Computed values

| Crystal | Space group | System | Method | Remark | Energy barrier for dissociative chemisorption of H<sub>2</sub>S(g) with the chosen functional [eV] |
|---|---|---|---|---|---|
| monoclinic Ag<sub>2</sub>CdGeTeS<sub>3</sub> | Cm | (0 1 0) facet | r2SCAN+rVV10 | on (010), with the saddle 0.64 eV below the gas | 0.00 |
| monoclinic Ag<sub>2</sub>HgSiTeSe<sub>3</sub> | Cm | (0 1 0) facet | r2SCAN+rVV10 | on (010), with the saddle 0.22 eV below the gas | 0.00 |